Within r²SCAN, Cd₂Sn₂AsSb₃ (#5) (ε_[100] = +3%, uniaxial) is found to have a lattice constant a of 14.64 Å, a lattice constant b of 6.388 Å, a lattice constant c of 6.433 Å, a density of 5.579 g/cm³, a mean distance to the nearest neighbour of 2.732 Å and a shortest distance from Sn to its first shell of neighbours of 2.675 Å.

Within MACE-MPA-0 (machine-learned potential), ScInAl2N4 (P2/m) is found to have a volume of 10 Å³ per atom.